## tetragonal P42/nmc ZrO2:Al (12.5% of cation sites) with compensating vacancies on 3.12% of O sites, the dopants clustered on adjacent sites, Zr28Al4O62 periodic cell, no epitaxial constraint, relaxed lattice
r2SCAN+rVV10 results
mean Born dynamical charge of Al: 3.17 e
mean Born dynamical charge of Zr: 5.29 e
mean Born dynamical charge of O: -2.59 e